With Boltzmann equation in r²SCAN, with Te's mass set to 55.5, we obtain for Cu₃SbTe₄ in #121 (temperature: 300, mass of: Te, mass: 55.5) (remark: without scattering by electrons; metallic, and in good metals electrons carry most of the heat; the lattice part leaves out scattering by electrons, so may be too high) a lattice thermal conductivity along b at 300 K by the Boltzmann equation in r2SCAN, with one element's mass changed of 7.94 W/(m K) and a lattice thermal conductivity along c at 300 K by the Boltzmann equation in r2SCAN, with one element's mass changed of 6.41 W/(m K). With Boltzmann equation in r²SCAN, with Cr's mass set to 69.7, we obtain for cochromite (CoCr₂O₄) (temperature: 300, mass of: Cr, mass: 69.7) (remark: without scattering by spins) a lattice thermal conductivity along b at 300 K by the Boltzmann equation in r2SCAN, with one element's mass changed of 50.21 W/(m K) and a lattice thermal conductivity along c at 300 K by the Boltzmann equation in r2SCAN, with one element's mass changed of 50.21 W/(m K). With Boltzmann equation in r²SCAN, with In's mass set to 45, we obtain for Sc₂InO in #194 (temperature: 300, mass of: In, mass: 45.0) (remark: without scattering by electrons; metallic, and in good metals electrons carry most of the heat; the lattice part leaves out scattering by electrons, so may be too high) a lattice thermal conductivity along b at 300 K by the Boltzmann equation in r2SCAN, with one element's mass changed of 15.81 W/(m K) and a lattice thermal conductivity along c at 300 K by the Boltzmann equation in r2SCAN, with one element's mass changed of 10.43 W/(m K). Calculations on GaSn₂Sb in #122 (temperature: 300, mass of: Ga, mass: 114.8) with Boltzmann equation in r²SCAN+rVV10, with Ga's mass set to 114.8 (remark: without scattering by electrons; metallic, and in good metals electrons carry most of the heat; the lattice part leaves out scattering by electrons, so may be too high) yield a lattice thermal conductivity along b at 300 K by the Boltzmann equation in r2SCAN, with one element's mass changed of 12.36 W/(m K) and a lattice thermal conductivity along c at 300 K by the Boltzmann equation in r2SCAN, with one element's mass changed of 11.47 W/(m K).